DFT results

- Ba2ThCd2Sb4 (C2/m): r2SCAN+rVV10 electron mass (at 4° from c) 0.18 m_e, electron mass (along b) 0.20 m_e, electron mass (at 4° from the normal to the bc plane) 1.2 m_e
- Zn2CrF6 (P2_1/c): r2SCAN+U electron mass (at 19° from c) 0.52 m_e, electron mass (at 19° from the normal to the bc plane) 0.64 m_e, electron mass (along b) 0.65 m_e
- Ca4NpN5 (I4/m): r2SCAN electron mass (in the ab plane) 21 m_e
- C15H10ClNOS2 (P-1): r2SCAN+rVV10 electron mass (at 7° from a) 5.6 m_e, electron mass (at 13° from the normal to the ab plane) 19 m_e, electron mass (at 12° from the normal to the ac plane) 22 m_e